First-principles data

We ran MACE-MPA-0 (machine-learned potential) on Zn2PdY3 (P4/mmm, tetragonal) and found that its bulk modulus is 64 GPa.